DFT results

TaCl5 on OH-terminated 4H-SiC(0001), all top-layer Si dangling bonds capped by OH, adsorbed without dissociation, 1.02/nm² | r2SCAN+rVV10 (remark: an idealized termination) | shortest non-bonded adsorbate Ta to surface O distance: 3.60 Å | largest Ta-Cl bond length change, adsorbed minus free molecule: 0.040 Å